SrYO(BO3) [#62], T/K = 600 by r2SCAN → Λ_median of heat-carrying phonons 8.2 nm, thermal-conductivity-weighted median phonon group velocity 2.6 km s⁻¹, thermal-conductivity-weighted median phonon lifetime 2.6 ps
HoGaO3 [#62] by r2SCAN → highest longitudinal-optic (LO) polar mode frequency 662 cm^-1
La2ScRhO6 [#14], p-type carriers by r²SCAN with spin–orbit coupling (remark: The holes are so heavy that they may hop rather than move in bands, which the calculation assumes) → thermopower at 600 K for a doping level of 1e+18 cm⁻³ 803 μV/K, thermopower at 600 K for a doping level of 1e+19 cm⁻³ 605 μV/K, thermopower at 600 K for a doping level of 1e+20 cm⁻³ 408 μV/K, thermopower at 600 K for a doping level of 1e+21 cm⁻³ 215 μV/K
CaAg2F8 [#97] by r2SCAN → Fröhlich coupling constant α for electrons 5.53, hole Fröhlich coupling constant 5.44, polaronic binding energy of a hole 258 meV, effective longitudinal optical phonon frequency 43 meV
Ag2SiSe3 [#36], p-type carriers by r²SCAN with spin–orbit coupling (remark: The undoped crystal's own electrons and holes change the coefficient by 10 μV/K or more up to 10¹⁸ per cm³ at 900 K, and the second set's often at heavier doping and lower temperature too. Those values hang on the gap, and on giving electrons and holes the same relaxation time. r2SCAN usually makes a gap too narrow. HSE06 gives these bands a gap of 1.47 eV) → peak relaxation-time-normalized power factor at 600 K with S at least 100 μV K⁻¹ in absolute value 15 ×10¹⁰ W/(m K² s)
stannite CuZn2InS4 [#121] by r2SCAN → ordinary refractive index 2.575, nc 2.547
Y3MnGaS7 [P63] by r2SCAN → mean phonon frequency ⟨ω⟩ for Y atoms 133 cm^-1, mean phonon frequency ⟨ω⟩ for Mn atoms 149 cm^-1, mean phonon frequency ⟨ω⟩ for Ga atoms 189 cm^-1, mean phonon frequency ⟨ω⟩ for S atoms 240 cm^-1
CaCu5-type LaCu5 [P6/mmm] by r2SCAN → resistivity temperature coefficient α at 300 K 0.35 % per K, electrical resistivity at 77 K 4.5 micro-ohm cm, resistivity of a 8 nm nanowire along the most favorable of the three axes at 300 K 19 micro-ohm cm, current-weighted average electron MFP ⟨ℓ⟩ at 300 K 5.1 nm, τ_Drude (300 K) 8.0 fs, κe (Wiedemann–Franz, 300 K) 32 W/(m·K)
AgPdRhO4 [#74] by r²SCAN with spin–orbit coupling (remark: The undoped crystal's own electrons and holes change the coefficient by 10 μV/K or more up to 10¹⁸ per cm³ at 300 K, up to 10²⁰ at 600 K and up to 10²¹ at 900 K, and the second set's often at heavier doping and lower temperature too. Those values, of which some even have their sign reversed, hang on the gap, and on giving electrons and holes the same relaxation time. r2SCAN usually makes a gap too narrow. HSE06 gives these bands a gap of 1.21 eV) → relaxation-time-normalized electrical conductivity of the undoped crystal parallel to the c axis at 300 K 0.023 ×10¹⁸ per Ω m s, relaxation-time-normalized electrical conductivity of the undoped crystal parallel to the c axis at 600 K 0.70 ×10¹⁸ per Ω m s, relaxation-time-normalized electrical conductivity of the undoped crystal parallel to the c axis at 900 K 2.6 ×10¹⁸ per Ω m s
ScInSeS [#160] by r2SCAN → static εr 37.4
Ge2SiS4 [#14], electrons as charge carriers by r²SCAN with spin–orbit coupling → peak relaxation-time-normalized power factor at 300 K 21 ×10¹⁰ W/(m K² s), peak relaxation-time-normalized power factor at 600 K 40 ×10¹⁰ W/(m K² s), peak relaxation-time-normalized power factor at 900 K 48 ×10¹⁰ W/(m K² s)
In4SiS4 [#9] by HSE06 with spin–orbit coupling → electrical conductivity per relaxation time σ/τ of the undoped material in its most conductive direction at 600 K 0.00016 ×10¹⁸ per Ω m s, electrical conductivity per relaxation time σ/τ of the undoped material in its most conductive direction at 900 K 0.013 ×10¹⁸ per Ω m s, undoped electrical conductivity normalised by relaxation time τ (second principal axis, 600 K) 0.00010 ×10¹⁸ per Ω m s, undoped electrical conductivity normalised by relaxation time τ (second principal axis, 900 K) 0.0081 ×10¹⁸ per Ω m s, smallest principal value of intrinsic σ/τ at 600 K 4.5e-05 ×10¹⁸ per Ω m s, smallest principal value of intrinsic σ/τ at 900 K 0.0036 ×10¹⁸ per Ω m s